| crystal | symmetry | system | functional | DOS within ~0.4 eV of E_F [states/eV per atom] |
|---|---|---|---|---|
| MgHfZrIn | Pmmm | 2 + 2 superlattice | PBEsol | 0.813 |